Simulation summary

InGaZnO₄ (amorphous, low density, 5.53 g/cm³), O atom (bonded to 1 In, 1 Ga and 2 Zn at 1.86 to 2.25 Å), pristine, quenched model 6 | LAK on r2SCAN geometries (remark: such values missed their lab check; a learned potential made the glass; the sign means little, as η is near 1) | ¹⁷O C_Q: 2.89 MHz
gaseous P(CF3), name: (trifluoromethyl)phosphorus | ωB97M-V//ωB97X-D3(BJ) | multiplicity of the electronic ground state: 3
H₂* + F* → HF* + H* on Mo(321) | optB88-vdW//rev-vdW-DF2 (remark: not checked against measurements) | ΔE_rxn (species adsorbed separately): 1.10 eV
gas-phase reaction Zn(OiPr)2 + NH3 → Zn(NH2)(OiPr) + iPrOH | transition-state theory on ωB97M(2)//PBE0-D3(BJ) (remark: not checked against measurements; the saddle lies below the separated products; the reactants first form a complex; the barrier from the reactants' complex may be much higher) | log10 k_eff (s⁻¹) per molecule at 100 Pa co-reactant pressure and 200 °C: 1.8 | log10 k_eff (s⁻¹) per molecule at 100 Pa co-reactant pressure and 300 °C: 1.8 | log10 k_eff (s⁻¹) per molecule at 100 Pa co-reactant pressure and 400 °C: 1.9
monoclinic HfO₂, Nb(Hf) defect, total spin moment of 1 μB in the 0 charge state and 2 μB in the -1 charge state | HSE06 | mass-weighted lattice relaxation ΔQ between the 0 and -1 charge states: 1.49 amu^½ Å | maximum atomic displacement between charge states 0 and -1: 0.11 angstrom
zinc-blende Ge₀.₅Si₀.₅ (F4̄3m), Nb(Ge) defect, modeled as ordered, 1 x 10^20 defects per cm^3 of charge -1 and 2 unpaired spins, ignoring phonon scattering by free carriers, within the RTA at 300 K | HSE06 (partly with r2SCAN force constants) + T-matrix and Boltzmann transport (remark: the same calculation in r2SCAN missed its lab check on dopants that give free carriers; leaves out scattering by the defect's spin or reorientation; from a small supercell, whose images affect the defect strongly; the real, disordered material conducts heat much less well) | vibrational frequency below which modes carry 50% of the phonon heat flux: 1.4 THz | phonon MFP at 50% thermal conductivity accumulation: 710 nm
product complex of the gas-phase ligand exchange Ta((CH3)3CN)(N(CH3)2)3 + AlH3 → TaH((CH3)3CN)(N(CH3)2)2 + AlH2(N(CH3)2), multiplicity = 1 | PBE0-D3(BJ)//ωB97X-D3(BJ) (remark: not checked against measurements) | H(298 K) − ΣH(free reactants, 298 K): -179.4 kJ/mol
bare W(110), surface W atom (bonded to H and 10 W, and to C of the adsorbate; 0.1 Å above the adsorbate-free surface's top heavy atom; one of 4 alike) beside intact adsorbed RuCp2, coverage 0.88 per nm² | RPBE ΔSCF on r2SCAN+rVV10 geometries (remark: its lab check passed, but had no case like this; partly dissociated, with a bond stretched by over 18%) | W 4f7/2 binding energy (referenced to the Fermi level, calibrated to one measured line): 31.29 eV | W 4f7/2 chemical shift referenced to the substrate's own W 4f7/2 line: -0.10 eV
the aqueous cleavage of the Hf-N bond of Hf(NH2)3-NHHf(NH2)3 (a cluster model of a nitrogen-rich nitride of Hf) by F⁻, 3 further explicit waters, etchant at 1 mol/L, an alternative to the lowest path found, a path on which the metal first binds the new group | ωB97M-V/SMD//B3LYP-D4 (remark: this method missed its lab check; the metal has fewer neighbors than in many solids, so may react far more easily than its film; the metal may hold too few waters; ωB97M-V's barriers on metals are below measured ones; forms with a further bridge, which can be much lower, were left out) | Δ‡G at 25 °C (greatest increase from the reactants or any preceding local minimum): 26.5 kJ/mol
reaction TaBr5(g) + 13/4 SiHCl3(g) + 13/4 H2(g) → TaSi2(s) + 5/4 SiBr4(g) + 39/4 HCl(g) | CCSD(T) with measured sublimation enthalpies and rev-vdW-DF2's formation energy of the solid | heat of reaction at 298 K (ΔH): 5.61 eV
alpha-quartz SiO₂, Hᵢ-Hᵢ pair, charge -1, spin 1/2, about C2 symmetry, nucleus: H with 1 H at 1.39 Å and 1 Si at 1.63 Å, part of the defect and with the most spin, mean of 2 alike | HSE06 (remark: this charge is never the stable one) | ¹H A-tensor principal component of least magnitude: 657 MHz | intermediate-magnitude principal value of the ¹H hyperfine tensor: 658 MHz | largest-magnitude principal value of the ¹H hyperfine tensor: 678 MHz
SiC (polytype 3C, space group F-43m, dopant Ge, C-site dopant occupancy 3.7%, concentration 1.8×10²¹ cm⁻³), periodic charge-neutral doping, pristine r2SCAN lattice constants, SOC not included | r2SCAN (remark: not checked against measurements) | conduction electron group velocity as a fraction of the undoped band's at the filling level for one electron per dopant atom, corrected for folding by the dopant superlattice: 0.99 | conduction-band spectral weight after unfolding, at the energy one electron per impurity atom would reach: 93 % | Ge character of the conduction band at the Fermi level corresponding to one electron per dopant: 3.3 % | fraction of the conduction band on the replaced host atom prior to doping, at the filling level for one electron per dopant: 1.1 %
gas-phase reaction SeH(OSiMe3) → Se + SiMe3(OH) | PBE0-D3(BJ) (remark: not checked against measurements) | ΔH_rxn at 298 K: 90.7 kJ/mol | ΔS_rxn at 298 K and 1 bar: 121 J/(mol K)
a-SiC:H with 42 at.% H (modeled as Si₄₀C₄₄H₆₀), one HF molecule, most stable location in one simulation box, center-to-nearest-atom distance in undisturbed glass: 2.5 Å, shortest contact: H···C 1.87 Å | rev-vdW-DF2 on r2SCAN+rVV10 geometries (remark: not checked against measurements; the glass is a bond-switching model) | gas insertion energy E_ins (w.r.t. the free gas, negative for binding): -0.40 eV
H₃PO₄-mediated Si–O cleavage of SiF₃-OGe(OH)₃ in water (cluster model for the oxide of SiGe), plus 3 explicit H2O, etchant conc. 1 M, proceeding associatively | ωB97M-V/SMD//B3LYP-D4 (remark: this method missed its lab check; in ωB97M-V/SMD it lies below a neighboring minimum, so is no barrier from that side) | Gibbs free energy of the first transition state (Si-O bond formation) relative to the separated reactants at 25 °C: 13.5 kJ/mol | Gibbs free energy change at 25 °C from the separated reactants to transition state 4 (H-transfer step): 26.0 kJ/mol
oxygen interstitial defect in amorphous In-Ga-Zn oxide of metal composition In:Ga:Zn = 2:1:1, charge -2, as an oxide ion, with O bonded to Ga at 1.87 Å, Zn at 1.98 Å, Zn at 2.00 Å, In at 2.19 Å | r2SCAN (remark: a learned potential made the glass) | highest harmonic wavenumber of the defect with the host atoms frozen: 591 cm⁻¹ | Bader partial charge on that oxygen: -1.30 e
heavily doped SiGe (F-43m) with 3.7% substitution of Si by Bi ([Bi] = 8.7×10²⁰ cm⁻³), chemically ordered alloy, periodic neutral impurities, r2SCAN lattice of the undoped host, spin-orbit coupling neglected | LAK on r2SCAN geometries (remark: the same calculation in HSE06 missed its lab check) | electron Drude effective mass: 0.406 m_e | unscreened Drude plasma energy: 1.72 eV
free pair of neutral argon and germanium atoms, unrestricted formalism, lowest electronic state obtained | scalar-relativistic PBE0 (remark: unlike r2SCAN's) | net unpaired electron count at an internuclear distance of 0.5 Å: 2
In (I4/mmm), body-centred tetragonal structure, in tension along [001], other stresses relaxed | RPBE (remark: in r2SCAN the structure is unstable, or nearly so, even before it's strained) | true stress σ at a tensile strain of 30%: 3.09 GPa | true stress σ at a tensile strain of 32.5%: 3.26 GPa | true stress σ at a tensile strain of 35%: 3.38 GPa | true stress σ at a tensile strain of 37.5%: 3.47 GPa | true stress σ at a tensile strain of 40%: 3.53 GPa | true stress σ at a tensile strain of 42.5%: 3.56 GPa
monoclinic (P21/c) HfO2 with Al on 6.25% of the cation sites and compensating vacancies on 1.56% of the O sites, with the dopants filling adjacent cation planes in turn, normal to the polar phase's b axis, stress-free, Hf30Al2O63 cell | LDA (remark: not checked against measurements) | energy referenced to the polar Pca21 structure: -48.1 meV per formula unit
adsorbed SiH₂Cl₂ on rutile SnO₂(110) after fluorination to 4.7 terminal plus 4.7 bridging F per nm², molecular adsorption, coverage 0.78 nm⁻² | r2SCAN+rVV10 (remark: at best metastable, as a reacted form is lower in r2SCAN+rVV10) | Bader charge on the adsorbate (net, positive for electron loss): 0.04 e | adsorbate-induced shift of the vacuum level: 0.03 eV
[TaF₂(OH)₃(H₂O)]⁰(aq), S = 0 state in a distorted octahedral environment | B3LYP-D4/C-PCM with no outer waters | highest harmonic frequency: 3883 cm⁻¹
wurtzite ZnO (P63mc), Li on Zn's site next to Mg on Zn's site, charge -1, atom: Mg with 4 O at 1.92 to 1.98 Å, part of the defect | PBEsol ΔSCF on r2SCAN geometries (remark: such values missed their lab check, which had only other elements; the frozen core may make Mg's shifts 10 to 20% too large) | Mg 2p BE shift referenced to the magnesium-on-zinc defect with charge 0: -0.50 eV
Ru(PF₃)₅ (g) + 5 N₂O (g) = Ru (s) + 5 POF₃ (g) + 5 N₂ (g) | rev-vdW-DF2 (remark: this method missed its lab check, putting depositions too far uphill) | electronic reaction energy ΔE_r: -12.93 eV | ΔG_rxn (200 °C, each gas at 1 bar): -15.96 eV | ΔG_rxn (300 °C, each gas at 1 bar): -16.53 eV | ΔG_rxn (400 °C, each gas at 1 bar): -17.09 eV
AlN (P63mc), slip by 1/3[2-1-10] on (0001), in the shuffle set | r2SCAN | magnitude of the slip vector: 3.107 angstrom
fluorinated rutile GeO2(110), with 5.6 terminal F and 5.6 bridging F per nm², etch step *GeF2 + HCl(g) → *GeF2-Cl + H (on 1 O) (HCl splitting its H-Cl bond), at a site with one Ge that starts bonded to O at 1.84, O at 1.84, O at 1.86, O at 1.86, F at 1.92 and F at 1.92 Å, 1.07 nm² cell | HSE06-D3(BJ)//r2SCAN+rVV10 (remark: not checked against measurements; sensitive to the slab's thickness) | energy change on adsorption of the intact reactant (negative if bound): -0.27 eV
Pd_5 adsorbed on a 2D h-BN monolayer, lowest-energy isomer identified, without surface reaction | PBEsol (remark: the same calculation in r2SCAN+rVV10 missed its lab check; a much lower form may have been missed; the program warned about an electronic state; a cluster changed between flat and heaped in this method; the flat form may be barely stable, or a saddle) | energy per atom to break the cluster up completely into isolated adatoms on the surface: 1.09 eV | detachment energy of one atom to an isolated adatom: 1.40 eV | E/atom above the bulk metal: 2.00 eV | cluster binding energy per atom with respect to atoms in vacuum (> 0 if bound): 2.44 eV | energy cost of dividing into two surface-bound clusters with 3 and 2 atoms: 3.10 eV
Mg-Ta co-doped wurtzite AlN with 25% Mg and 12.5% Ta on the cation sites, (0001) film, -2% biaxial strain, Al₃₀Mg₁₂Ta₆N₄₈ SQS cell, homogeneous polarization switching via the h-BN-like structure | HSE06 on r2SCAN+rVV10 geometries (remark: not checked against measurements) | polarisation switching barrier: 373.9 meV per formula unit
reaction 7/12 WSi2(s) + SiH3N(CH3)2(g) → 1/4 Si3N4(s) + 17/12 SiC(s) + 7/12 WC(s) + 9/2 H2(g) | optB88-vdW//rev-vdW-DF2 (remark: not checked against measurements) | electronic reaction energy ΔE_r: -1.80 eV | ΔG_rxn (200 °C, each gas at 1 bar): -4.07 eV | ΔG_rxn (300 °C, each gas at 1 bar): -4.40 eV | ΔG_rxn (400 °C, each gas at 1 bar): -4.74 eV
a-InZnO (In:Zn = 1:1), O atom (of a hydroxyl; neighbours Zn at 2.13 Å (which has 4 O), In at 2.19 Å (6 O), In at 2.20 Å (6 O); H at 1.010 Å; 1.01 Å from the defect) at interstitial H (charge +1; as a hydroxyl; nearest metals Zn at 2.4 Å, Zn at 2.6 Å, In at 2.6 Å, In at 2.8 Å and In at 3.0 Å) | r2SCAN (remark: not checked against measurements; a learned potential made the glass; without the cell's charged background, about 0.2 eV higher per unit of positive charge; with the core hole its sign may differ) | initial-state contribution to the O 1s binding energy shift from the average over O atoms in the defect-free film: 0.73 eV | O 1s BE shift (initial state only, same atom, defective minus pristine): 0.81 eV
amorphous 1:3:6 indium-gallium-zinc oxide, O atom (bonded to 3 Zn; 3.06 Å from the defect) at an O vacancy holding one H (charge +1; as H on metal; the missing O was bonded to 1 Ga and 3 Zn; nearest metals Zn at 1.7 Å, Zn at 1.9 Å, Zn at 2.2 Å, Ga at 2.9 Å and Zn at 2.9 Å) | r2SCAN (remark: such values missed their lab check; a learned potential made the glass) | ¹⁷O C_Q: 4.76 MHz | EFG asymmetry parameter η: 0.31
interstitial metal atom, Pb, in organosilicate low-k dielectric (SiCOH) with [CH3]/[Si] = 2/3, charge state +1, averaged over cells | DD-PBE0 on r2SCAN geometries (remark: not checked against measurements; the glass is a bond-switching model) | E_m (10 Å, from lowest-energy site): 0.83 eV